HSE06 on r2SCAN geometries predicts that an O atom (bonded to 1 Ga and 2 Zn at 1.81 to 1.95 Å) in amorphous In-Ga-Zn-O (In:Ga:Zn = 1:1:4) (defect-free, quenched sample 5) (remark: such values missed their lab check; a learned potential made the glass) has an oxygen-17 quadrupolar coupling C_Q of -4.45 MHz.
GGA-PBEsol gives polar orthorhombic (Pca21) Hf0.5Zr0.5O2 with Gd on 12.5% of the cation sites and compensating vacancies on 3.12% of the O sites (clamped to the polar phase's (111) plane at +2% biaxial strain, in its own lowest orientation, one quasi-random Hf14Zr14Gd4O62 cell) (remark: not checked against measurements; the best-oriented polar phase is strongly distorted) a pseudocubic short-axis length of 5.126 angstrom, a median of the three pseudocubic lattice parameters of 5.153 angstrom and a length of the longest pseudocubic cell edge of 5.279 angstrom.
RPBE//rev-vdW-DF2 predicts that dissociation of adsorbed cyclo[CH2CHCHCHCHCHCHCH] into adsorbed cyclo[CHCHCHCHCHCHCHCH] and adsorbed H on the Al/Cu-terminated η2-CuAl(001) slab (axis convention b < c < a) has an activation energy from the adsorbed reactant of 0.84 eV.
ωB97X-D3(BJ) predicts that gaseous Hf(iPr)(NMe2)3 (name: tris(dimethylamido)(isopropyl)hafnium) has a Hirshfeld charge of the hafnium atom of 0.68 e, a sum of Hirshfeld atomic charges over the isopropyl group of -0.23 e and a stockholder (Hirshfeld) charge on each dimethylamido ligand of -0.15 e.
ωB97M-V/SMD//B3LYP-D4 with no outer waters gives aqueous [Mo(C2O4)(OH)2(H2O)2] (distorted octahedral, triplet, ligand bound by 2 carboxyl O; ligand, in any protonation state: oxalate) a WBI_min(Mo–O_carboxyl) of 0.47, a largest Wiberg bond index between Mo and a carboxyl O of the ligand of 0.48, a smallest Mo–O(hydroxide) Wiberg bond index (WBI) of 0.87, a largest Mo–O(hydroxo) Wiberg bond index of 0.93, a lowest Mo–OH2 Wiberg bond index of 0.26 and a largest Mo–water Wiberg bond order of 0.32.
r2SCAN ΔSCF on HSE06 geometries gives a Si atom (bonded to 4 O at 1.60 to 1.62 Å; bonded to the added O; 0.3 Å into the Si from the interface) at interstitial O (charge 0; 0.1 Å into the Si from the interface) in a stack of (001)Si/SiO2 structure at 1.5% equibiaxial compressive strain (remark: atoms' shifts narrowly missed their lab check; one small model of the interface; the frozen core made Si's shifts 12% too large in test molecules) a BE(Si 2p) − mean BE(Si 2p inside defect-free Si) of 3.27 eV.
HSE06 on r2SCAN geometries predicts that an O atom (bonded to 3 In and 1 Ga; 3.79 Å from the defect) (the higher in coupling of 2 such) at interstitial H (charge +1; as a hydroxyl; nearest metals In at 2.5 Å, In at 2.6 Å, In at 2.8 Å, Ga at 2.8 Å and In at 3.1 Å) in amorphous indium gallium oxide with an atomic In:Ga ratio of 2:1 (remark: such values missed their lab check; a learned potential made the glass) has an oxygen-17 quadrupolar coupling C_Q of 4.50 MHz.
r2SCAN+rVV10 gives polar orthorhombic (Pca21) HfO2 with Gd on 6.25% of the cation sites and compensating vacancies on 1.56% of the O sites (clamped to the polar phase's (111) plane at +3% biaxial strain, in its own lowest orientation, one quasi-random Hf30Gd2O63 cell) a cell volume divided by the number of cation sites of 34.69 Å³ and a half the trace of the in-plane stress tensor (tensile positive) of 8.4 GPa.
PBE0-D3(BJ)//ωB97X-D3(BJ) predicts that the gas-phase ion-pair formation e⁻ + Ni(Me-amd)2 → Ni(Me-amd)⁺ + Me-amd⁻ + e⁻ (Me-amd: N,N'-dimethylacetamidinato) (remark: not checked against measurements) has a thermodynamic threshold (T = 0 K) of 8.22 eV.
ωB97M-V//r2SCAN+rVV10 gives the reaction Si(CH3COO)3* + CH3COOH(g) → Si(CH3COO)4* + H* (on O) at a top Si atom (originally bonded to 4 O) on amorphous SiO2 with 1.4 free OH groups per square nanometre (1.45 nm² cell) (remark: not checked against measurements; a state may be metastable; another Si also takes a fifth neighbour, which the equation doesn't show; one patch of a glass that a learned potential made; the site is in a strained three-membered ring; the surface is metastable, as it has a lower form) a ligand-uptake reaction energy of -0.61 eV.
r²SCAN predicts that hexagonal TiB2 in P6/mmm (AlB2-type structure, in tension along [2-1-10], other stresses relaxed) has a lateral strain in the [0001] direction at 1% elongation of -0.2 %, a lateral strain in the [0001] direction at 2.5% elongation of -0.5 %, a lateral strain in the [0001] direction at 5% elongation of -0.9 %, a lateral strain in the [0001] direction at 7.5% elongation of -1.3 %, a lateral strain in the [0001] direction at 10% elongation of -1.6 % and a lateral strain in the [0001] direction at 12.5% elongation of -2.0 %.
r2SCAN+rVV10 gives Mn2 cluster adsorbed on clean InP(110) (lowest heaped or upright form) (remark: the heaped form may be barely stable, or a saddle) a shortest Mn-Mn internuclear distance in the cluster of 2.59 angstrom, a shortest distance to a surface P atom of 2.54 angstrom, a cluster net charge from Bader analysis of 0.91 e, a sum of the Hirshfeld spin moments of the cluster atoms of 0.8 Bohr magnetons and a cluster adhesion energy referenced to the unrelaxed gas-phase cluster in its supported shape (positive means bound) of 3.06 eV.
ωB97M-V/SMD//B3LYP-D4 predicts that the initial intermediate of aqueous F⁻ cleavage of the Si-N bond in SiF3-NHSiF3, a cluster model for silicon nitride (3 further explicit waters, etchant at 1 mol/L, associative path; at this point: adduct) has a Wiberg index of the scissile Si–N bond to the leaving group of 0.71, an IAO atomic charge at the Si centre of 2.02 e and an IAO charge on the leaving N of -1.23 e.
HSE06 on r2SCAN geometries predicts that an O atom (bonded to 2 Ga and 1 Zn; 2.70 Å from the defect) at interstitial H (charge -1; as H on metal; nearest metals Zn at 1.7 Å, Ga at 1.7 Å, Ga at 2.8 Å, Ga at 3.0 Å and Ga at 3.4 Å) in amorphous Ga-Zn oxide (Ga:Zn = 2:1) (remark: such values missed their lab check; a learned potential made the glass; usually not the lowest form at this charge) has an oxygen-17 quadrupolar coupling C_Q of 5.31 MHz.
r2SCAN ΔSCF on r2SCAN+rVV10 geometries gives a surface Hf atom (bonded to 5 F and 2 O, and to O of the adsorbate; 1.0 Å below the adsorbate-free surface's top heavy atom) beside intact adsorbed SiMe3(OMe) on fluorinated m-HfO2(-111) at a coverage of 18.3 F atoms nm⁻² (coverage 0.76 per nm²) (remark: its lab check passed, but had no case like this; the surface is metastable, as it has a lower form; a bond of the surface opens; less sure, as electrons probably drifted into a level that the hole pulls down; less sure for a transition metal in a compound) a Hf 4f7/2 chemical shift referenced to the substrate's own Hf 4f7/2 line of 2.02 eV and a Hf 4f7/2 core-level shift from the substrate line (final-state part only) of 0.35 eV.
r2SCAN+rVV10//rev-vdW-DF2 gives scission of surface-bound CHCHCCHCO into surface-bound CHCHCCH and CO on Ir(100) (remark: not checked against measurements) a reaction energy with each species adsorbed separately of -1.05 eV.
r2SCAN ΔSCF on HSE06 geometries predicts that a Si atom (bonded to 4 O at 1.59 to 1.64 Å; 2.2 Å from the defect's centre; 1.5 Å into the amorphous SiO2 from the interface) at an O vacancy (charge +2; 0.6 Å into the amorphous SiO2 from the interface) in a stack of orthorhombic Hf0.5Zr0.5O2(100) film on an amorphous SiO2 substrate (remark: atoms' shifts narrowly missed their lab check; one small model of the interface; the alloy is an ordered stand-in; includes a wider rearrangement of the stack; atoms move off their sites; the frozen core made Si's shifts 12% too large in test molecules) has a Si 2p core-level shift (CLS) referenced to the same atom in the defect-free cell of 0.45 eV.
rev-vdW-DF2 predicts that the reaction CH3I* → CH3* + I* on Pt(111) (remark: this method missed its lab check) has an activation energy from the adsorbed reactant of 0.61 eV and an ETS − E(gas-phase reactant) of -0.45 eV.
rev-vdW-DF2 with HSE06 band edges predicts that Ga_Al in cubic ordered In0.25Al0.75As in P-43m (an ordered alloy, with the pure elements as reservoirs) (remark: not checked against measurements) has a formation energy with the Fermi level at midgap of 0.40 eV and a lowest-formation-energy charge state at midgap of 0.00 e.
r2SCAN+rVV10 predicts that a gain peak (mostly the up-and-down vibration of H bonded to three Ru) in the infrared difference spectrum (after less before, reacting groups only, field normal to the surface, 20 cm-1 line width) of the step MeOH → OMe* + H* (MeOH dissociates at a bond to H) on ruthenium(0001) carrying a quarter monolayer of oxygen in hcp hollows, (2×2) (1.0 nm² cell) (remark: such values missed their lab check in r2SCAN+rVV10; the product may have lower forms) has a harmonic frequency of 1189 cm^-1.
r2SCAN on HSE06 geometries gives the H_i–F_O center in zircon (ZrSiO4) (charge -1, spin 1/2, about C1 symmetry, nucleus: H with 1 Si at 1.46 Å, part of the defect, 2.7 Å from the atom with the most spin) a ¹H Fermi contact coupling of -7.56 MHz, a ¹H anisotropic hyperfine constant b (A∥ = a + 2b) of 5.61 MHz and a site spin magnetisation (Voronoi-cell integration) of 0.045 electrons.
r²SCAN predicts that F on N's site at the threading mixed (a+c) dislocation in GaN in P63mc (Burgers vector 1/3⟨11-23⟩, line along [0001], glide plane (1-100), lowest core structure found, one defect per 10.4 Å of line) has a shortest bond length of F at the dislocation core in the +2 charge state of 1.94 angstrom, a Löwdin charge on F at the dislocation core in charge state +2 of -0.41 e, a separation between the most favourable binding site and the centre of the dislocation core in charge state +2 of 3.6 angstrom and an excess Voronoi volume, in the undecorated dislocation core, of the lowest-energy site for defect charge +2 of 12.2 %.
HSE06 on r2SCAN geometries gives an O atom (bonded to 3 In and 1 Ga at 1.98 to 2.25 Å) in amorphous indium gallium oxide with an atomic In:Ga ratio of 1:2 (defect-free, quenched sample 3) (remark: such values missed their lab check; a learned potential made the glass) an oxygen-17 quadrupolar coupling C_Q of -2.27 MHz.
HISS gives In in place of Si near the interface of amorphous SiO2 atop amorphous InGaZnO4 in model 2 (0.3 Å into the amorphous SiO2 from interface 1, at a site bonded to 4 O, Fermi level at the VBM of amorphous InGaZnO4, against tetragonal In and Si) (remark: one site in one model; a hybrid's energy for a metal is a doubtful reference; not checked against measurements) a formation energy, charge state 0 of 6.77 eV and a formation energy, charge state -1 of 7.99 eV.